compound	symmetry	functional	result
RbPbCuBr4	P21/m	r²SCAN+rVV10	copper 3d band centre (filled states only, valence band top at zero) -0.76 eV; Br 4p orbital occupancy per atom 5.5; bromine 4p band centre (filled states only, valence band top at zero) -3.08 eV
C15H14F2N2O	P21212	r²SCAN + SOC	SOC-induced valence-band spin splitting 0.00 meV; spin splitting Δ_CB 0.00 meV
Pt6Zn8Al	R-3	DFT-r2SCAN	imaginary part of the dielectric constant due to interband transitions at 3 eV 8.8; imaginary part of the dielectric constant due to interband transitions at 5 eV 5.2
MoO(PO4)	Pnma	r²SCAN+U	maximum integrated spin magnetization within an atomic sphere 0.43 μ_B; energy difference E_non-AM − E_AM between the most stable non-altermagnetic and altermagnetic orders -7.1 meV per magnetic atom